crystal & space group & system & theory & result \\
\hline
alpha-Ti & - & +5.4% shear deformation between [0001] and [11$\bar{2}$0] & MEAM (force field) & strain energy per atom 6.962 meV per atom; shearing stress 2.495 GPa \\
CuSc$_2$ZrO & P4/mmm & - & PBEsol & E$_{form}$ -1.27 eV atom⁻¹ \\